Q: What does r²SCAN give for a two-dimensional crystal of WMoSe4 (in-plane strain: +3%, biaxial)?
A: The electron affinity is 4.33 eV.

Task: estimate the HSE result for a two-dimensional crystal of ZrTi3S8.
Answer: electron affinity 5.46 eV

Q: What does r²SCAN give for a sheet of V2O5?
A: The electron affinity is 7.35 eV.

Q: What does HSEsol give for a two-dimensional crystal of SnSSe (remark: doubtful)?
A: The electron affinity is 5.24 eV.

Q: What does rSCAN give for a two-dimensional crystal of WS2?
A: The electron affinity is 4.04 eV.

Task: estimate the PBE0@PBE result for a sheet of NbOBrI.
Answer: electron affinity 3.92 eV

Task: estimate the GGA-PBEsol result for a two-dimensional crystal of WTe2 (in-plane uniaxial ε = -1.6%, ⊥ shortest lattice translation).
Answer: electron affinity 3.49 eV

Q: What does HSEsol give for a two-dimensional crystal of InTe (lattice parameters set to InSe values)?
A: The electron affinity is 3.53 eV.